Calculated properties

compound, system, theory, ionization energy [eV]
BSe, "two-dimensional crystal, double layer, interlayer rotation 180°, Se–Se eclipsed across the interface", N12-SX, 5.96